Calculated properties

substitutional Co on Sc sites at the Al₃Sc(111)/TaN(0001) interface (WC-type TaN, N-terminated), 1 solute per 0.87 nm², 1:4 surface unit cell match, twist angle 0°, TaN strain -1.6% and -1.6%
functional: r²SCAN
remark: not checked against measurements; an idealized interface, with no sites tried inside the TaN; the solute relaxes over 1 Å off that site
solute binding energy at the most stable site relative to a substitutional site in bulk Al₃Sc, negative if bound: -1.02 eV

Co substituting for Al at the Σ11 (113)[1-10] symmetric tilt grain boundary in L12 Al3Sc, one solute atom per 1.11 nm²
functional: PBEsol
remark: not checked against measurements
solute binding energy at the most stable site relative to a substitutional site in bulk Al₃Sc, negative if bound: 0.19 eV

Co_Sc substitutional defect at the coincidence-site interface of Al₃Sc(111) and TiN(111), the latter N-terminated, substitution at the most open Sc site, coverage one solute per 0.87 nm², 1 and 4 surface cells matched, relative rotation 0°, TiN strained -3.4% and -3.4%
functional: r²SCAN
remark: not checked against measurements; an idealized interface, with no sites tried inside the TiN
segregation energy E_seg (zero: solute substituting in bulk Al₃Sc, negative: bound): -0.39 eV

Ti substituting for Al at the coincidence interface of Al3Sc(111) with Ti(0001), 0.87 nm² of interface per solute atom, supercell with 1:4 surface cells, rotation angle 0°, in-plane strains in Ti of -1.6% and -1.6%
functional: r²SCAN
remark: not checked against measurements; an idealized interface, with no sites tried inside the Ti
solute binding energy at the most stable site relative to a substitutional site in bulk Al₃Sc, negative if bound: -0.05 eV